Simulation summary

We ran r2SCAN+rVV10 on La4SbAsS2 (space group P2/m, #10) and found that its width of hyperbolic range is 0.00 eV and its mean interband ε2 from 800 to 2500 nm is 4.6. When SrPd2SnBi (space group P4/nmm) is calculated with r2SCAN, the width of hyperbolic range is 0.00 eV and the mean interband ε2 from 800 to 2500 nm is 28. When SrLa4Al5 (space group P4/mmm, #123) is calculated with r2SCAN, the width of hyperbolic range is 0.00 eV and the mean interband ε2 from 800 to 2500 nm is 34. We ran r2SCAN on Ba2AgZn (space group P4/mmm) and found that its width of hyperbolic range is 0.00 eV and its mean interband ε2 from 800 to 2500 nm is 16.